DFT results

HSE06 predicts that CuLiRu2Sc4 (P4/mmm, no. 123) (1 + 1 superlattice) has a theoretical band gap of 0.00 eV. PBEsol gives BaKP (F-43m, no. 216) a theoretical band gap of 1.11 eV. PBEsol+U predicts that TiGeO4 (P-421m) (2 + 2 superlattice) has a theoretical band gap of 1.78 eV. optB88-vdW predicts that HfTiIr2 (P4/mmm) (1 + 1 superlattice) has a theoretical band gap of 0.00 eV. HSE06 gives a two-dimensional crystal of NpO2F2 (two layers, parallel, O over O) a theoretical band gap of 3.56 eV. HSE06 predicts that Al8Fe2CoMn (P4/mmm, no. 123) (1 + 1 superlattice) has a theoretical band gap of 0.00 eV. PBEsol gives AgCuAuI4 (I-4) a theoretical band gap of 0.00 eV. DD-r²SCANH predicts that cubic CaSiO3 perovskite (Pm-3m, no. 221) has a theoretical band gap of 7.61 eV. r²SCAN gives AlIrFeTi (F-43m, no. 216) a theoretical band gap of 0.59 eV. HSE12 predicts that a two-dimensional crystal of Po2Bi2S (two layers, parallel, Po over Po) has a theoretical band gap of 0.98 eV. r²SCAN+D4 predicts that Po3As2 (R-3m, no. 166) has a theoretical band gap of 0.00 eV. DD-r²SCANH gives NbTaBi2O8 (P2, no. 3) (1 + 1 superlattice) a theoretical band gap of 3.77 eV. LDA gives WMoVSi3C6 (P3m1, no. 156) (2 + 2 superlattice) a theoretical band gap of 0.00 eV. HSE06 predicts that MgCaRbCsSb2 (Pm, no. 6) (2 + 2 superlattice) has a theoretical band gap of 1.74 eV. MS0 predicts that Cu2Cs3I (P4/mmm, no. 123) (remark: doubtful: the gap is so narrow that the bands may be crossed or inverted) has a theoretical band gap of 0.12 eV. PBEsol predicts that AuMgB4 (P6/mmm, no. 191) (2 + 2 superlattice) has a theoretical band gap of 0.00 eV. HSEsol gives SnMgSbAs (Cc, no. 9) a theoretical band gap of 0.91 eV. r²SCAN0 gives PtGeSe (P213, no. 198) a theoretical band gap of 1.87 eV. WC gives TiZrSiGe (Pmmm, no. 47) (1 + 1 superlattice) a theoretical band gap of 0.00 eV. PBEsol+DMFT predicts that Co3PdPt (Imm2, no. 44) has a theoretical band gap of 0.00 eV. HSE12s gives fluorite-type Al2Cu a theoretical band gap of 0.00 eV. Experimentally, Al2Cu (Al2Cu type, I4/mcm) has a band gap of 0 eV (a metal, no gap). r²SCAN predicts that SnZnHf4 (P4/mmm, no. 123) (1 + 1 superlattice) has a theoretical band gap of 0.00 eV. PBEsol gives Mg2SnGeO6 (Amm2) (2 + 2 superlattice) a theoretical band gap of 2.28 eV. HSE06 gives Pb3Sn3SeSTe4 (P1, no. 1) (2 + 2 superlattice) a theoretical band gap of 0.33 eV.